Simulation summary

compound; system; method; remark; interatomic Si-Br distance in the activated complex (bond made by the reaction) [Å]; r(Si-Ge) at the TS, bond broken [Å]; ω_imag at the TS, lower bound on its absolute value [cm⁻¹]
Ge(111):H with one H per top Ge; etch step (*Ge)SiBr3 + Br(g) → *Ge• + SiBr4(g) (Br• breaking the last Si-Ge back bond, from the Si side), periodic surface cell, 1.25 nm² in area; r2SCAN+rVV10; its electronic state is in doubt; 3.11; 2.42; 115